Simulation summary

Crystal & Symmetry & Theory & Result \\
\hline
MnAu4Zn5 & No. 123 & DFT (r2SCAN) & mean atoms-in-molecules (AIM) basin volume for Mn 13.0 Å^3; mean atoms-in-molecules (AIM) basin volume for Au 20.1 Å^3; mean atoms-in-molecules (AIM) basin volume for Zn 12.1 Å^3 \\
Ni5GeP2 & No. 71 & DFT (r2SCAN) & B_0 179 GPa \\
Sc12Cu5In & No. 71 & DFT (r2SCAN) & scandium 3d occupation number per atom 1.8; centroid of the occupied Sc 3d PDOS (E_F = 0) -1.24 eV; copper 3d occupation number per atom 9.6; centroid of the occupied Cu 3d PDOS (E_F = 0) -3.57 eV; indium 5s occupation number per atom 1.3; centroid of the occupied In 5s PDOS (E_F = 0) -5.90 eV \\
C15H24N2O4 & P1 & r2SCAN+rVV10 & elastic constant C11 30.4 GPa; elastic constant C12 13.2 GPa; elastic constant C13 8.2 GPa; elastic constant C22 48.9 GPa; elastic constant C23 5.7 GPa; elastic constant C33 19.0 GPa \\
Tl2W2O7 & No. 14 & DFT (r2SCAN) & thallium 6s occupation number per atom 1.8; occupied Tl 6s band centre relative to the VBM -2.88 eV; thallium 6p occupation number per atom 0.5; occupied Tl 6p band centre relative to the VBM -3.46 eV; tungsten 5d occupation number per atom 3.1; occupied W 5d band centre relative to the VBM -4.72 eV \\
ZrHSCl & R3m & r2SCAN+rVV10 shifted to the HSE06 gap & absorption threshold for vertical transitions at α = 1 μm⁻¹ 3.09 eV; calculated absorption onset energy minus bandgap 0.10 eV; absorption threshold for vertical transitions at α = 10 μm⁻¹ 3.13 eV; linear absorption coefficient (direct transitions, 589 nm) 0.00 per μm; limiting efficiency of a 0.5-micrometre-thick solar cell based on the direct absorption spectrum 3.5 % \\
RbTl2MoCl8 & No. 10 & r2SCAN+U+rVV10 & molybdenum electric field gradient (V_zz) 1.90 ×10²¹ V/m²; η_Q(Mo) 0.21; absolute value of eQV_zz/h at the molybdenum nucleus 1.01 MHz; maximum molybdenum nuclear quadrupole resonance (NQR) frequency 0.300 MHz \\
La2SnTe & No. 166 & r2SCAN+rVV10 & absorption cross section per unit volume of a small sphere in water from 400 to 700 nm 16 μm²/μm³; absorption cross section per unit volume of a small sphere in water from 700 to 1350 nm 6.9 μm²/μm³ \\